First-principles data

HSE run on Tl4InI5 (space group Immm), (010) surface, 6.9 Å film finished: calculated E_g (direct) = 3.227 eV
v2-sregTM run on hexagonal niobium disulfide (space group P-6m2), two-dimensional crystal, number of layers: 3 finished: density of states N(E) averaged over approximately E_F ± 0.2 eV = 0.916 states/eV per atom
HSE run on orthorhombic HPN2(100) surface (space group P212121), 7.0 Å thick layer finished: calculated E_g (direct) = 3.079 eV
mBEEF run on orthorhombic Pt3NiCuAl7 (space group Amm2) finished: density of states N(E) averaged over approximately E_F ± 0.4 eV = 0.358 states/eV per atom
r²SCAN run on tetragonal TaTi6Nb5Al12 (space group I4mm) finished: E_form = -0.40 eV per atom
r²SCAN+D3(BJ)-ATM run on monoclinic La2GaN3 (space group C2/c), Zn-for-Ga substitution, 1 out of 4 finished: total magnetization of the cell = 0.994 μ_B, maximum local spin moment = 0.260 μ_B
TASK run on orthorhombic Gd2ZrO5(001) surface (space group Cmcm), 16.3 Å thick layer finished: maximum local spin moment = 6.747 μ_B
HSE run on In3Ga4AlSb8 (space group Pm), neutral Ga-on-In antisite (site 2 of 3), 32-atom cell finished: calculated largest energy gap near the Fermi level = 0.449 eV, calculated gap between the highest occupied and lowest unoccupied levels = 0.449 eV